Simulation summary

GGA-PBE gives TiCoSi in P-62m, no. 189 an average DOS within approximately ±0.4 eV of the Fermi level of 0.742 states/eV per atom.

LDA predicts that lautite (CuAsS) in Pnma has an average DOS within approximately ±0.4 eV of the Fermi level of 0.101 states/eV per atom.